Computed values

compound, symmetry, system, method, result
ReV, P21/m, shear strain of +4.5% between the [010] and [100] directions, HSE06, calculated bandgap energy 0.00 eV
Al2TaZn, I-4m2, -, WC, "aggregate compressional wave velocity V_P 5.669 km s⁻¹; speed of sound (shear waves, polycrystal) 3.365 km s⁻¹; elastic Debye temperature θ_D 446.3 K"